crystal, case, functional, remark, result
CH3N(CH)CHC(CH2)O* → CH3NCHC(CH2)O* + CH* step on the Ni/Si-terminated NiSi(010) slab (bulk axes ordered b < a < c), -, optB88-vdW//rev-vdW-DF2, not checked against measurements, reaction energy at infinite separation of the adsorbed species -0.69 eV
CH2C(O)CCHC* → CHC(O)CCHC* + H* on Ir(100), -, RPBE//rev-vdW-DF2, not checked against measurements, reaction energy at infinite separation of the adsorbed species -0.49 eV
bare Ni(100) surface, "etch step ClF3(g) → Cl (on 4 Ni) + 3 F (each on 2 Ni) (ClF3 breaking its Cl-F bond), 0.96 nm² cell", r2SCAN+rVV10, not checked against measurements, reaction energy from the separated reactants to the product -11.60 eV
amorphous phase of Si2N2O, "reaction Si-N + HCl → Si-Cl + H-N of one molecule with one Si-N bond, lowest found in a search over such bonds", r2SCAN+rVV10, this method missed its lab check on reaction energies; a learned potential made the glass, "energy of reaction from the separated gas molecule and glass, negative when energetically favored -1.31 eV"
clean InP(110), "reaction CBr4(g) → CBr3* + Br* (dissociative adsorption; CBr3 goes to the P atom and Br to the In atom) at two top atoms that face each other across a trough (bare In and bare P), 1.47 nm² cell", rev-vdW-DF2//r2SCAN+rVV10, not checked against measurements; its electronic state is in doubt; other bonds change too, reaction energy relative to the separated reactants -1.65 eV
HCHO(ads) → HCO(ads) + H(ads) on Mo(110) at a CO precoverage of 12.5 nm⁻², 1.12 nm² cell, r2SCAN+rVV10//rev-vdW-DF2, not checked against measurements, reaction energy at infinite separation of the adsorbed species -0.58 eV
the reaction O3* → O2* + O* on Ru(10-15) precovered with 8.9 O per nm², 1.35 nm² cell, optB88-vdW//rev-vdW-DF2, "not checked against measurements; an adsorbed state may be short-lived; it may split as it lands; the layer rearranges into a higher form than its reference, and a lower one may exist; the search may have missed a lower arrangement of the layer", reaction energy at infinite separation of the adsorbed species -2.37 eV
"surface reaction CNH_ads → CN_ads + H_ads on RuAl(110), Al/Ru termination", -, optB88-vdW//rev-vdW-DF2, not checked against measurements, reaction energy at infinite separation of the adsorbed species -0.19 eV
the reaction AlH(CH3)Cl* → AlHCl* + CH3* on Al-terminated NiAl(100), -, r2SCAN+rVV10//rev-vdW-DF2, this method puts whole depositions too far uphill, reaction energy at infinite separation of the adsorbed species -0.16 eV
dissociation of adsorbed SiI3 into SiI2* and I* on Ni-terminated δ-Ni2Si(100) (lattice parameters b < a < c) bearing 13.4 Si atoms per nm², 1.05 nm² cell, RPBE//rev-vdW-DF2, not checked against measurements; the surface itself rearranges, reaction energy at infinite separation of the adsorbed species -0.50 eV
the reaction Si2H6* → 2 SiH3* on Si-terminated tetragonal MoSi2(112) precovered with 16.9 F per nm², 1.24 nm² cell, RPBE//rev-vdW-DF2, "not checked against measurements; the surface itself rearranges; the layer rearranges into a higher form than its reference, and a lower one may exist; the layer has a lower arrangement that the search missed; may include a further rebuilding of the surface", reaction energy at infinite separation of the adsorbed species 1.97 eV
amorphous GeSe, "reaction Ge-Ge + CH3OH → Ge-OCH3 + H-Ge of one molecule with one Ge-Ge bond, mean over 3 typical bonds", r2SCAN+rVV10, this method missed its lab check on reaction energies; a learned potential made the glass; many such bonds gave no path; at some sites the attacked bond doesn't fully break; at some sites it includes a lasting rearrangement of the glass, "energy of reaction from the separated gas molecule and glass, negative when energetically favored 1.13 eV"
bare W(110) surface, "reaction TiCl3* → TiCl2* + Cl* (further dissociation; following TiCl4 → TiCl3* + Cl*; the grafted Ti is bonded to four W of the surface), 1.13 nm² cell", RPBE//r2SCAN+rVV10, not checked against measurements; the starting surface has a lower form, energy of the products relative to the reactants 0.03 eV; reaction energy for forming the product at the most favorable site found -0.23 eV
AlHCl* → AlH* + Cl* on θ-CuAl2(101) (Al/Cu-terminated), -, RPBE//rev-vdW-DF2, this method puts whole depositions too far uphill, reaction energy at infinite separation of the adsorbed species 0.14 eV
reaction Al(N(CH3)2)(dmap)* → Al(dmap)* + N(CH3)2* on Al-terminated Ni2Al3(10-11), dmap: 1-dimethylamino-2-propoxide, RPBE//rev-vdW-DF2, this method puts whole depositions too far uphill, reaction energy at infinite separation of the adsorbed species -0.22 eV
fluorosilicate glass (SiOF) with 7% F (modelled as Si36F8O68), "reaction Si-O + H2S → Si-SH + H-O of one molecule with one Si-O bond, lowest found in a search over such bonds", r2SCAN on r2SCAN+rVV10 geometries, the same calculation in r2SCAN+rVV10 missed its lab check on reaction energies; the glass is a bond-switching model, "energy of reaction from the separated gas molecule and glass, negative when energetically favored 0.39 eV"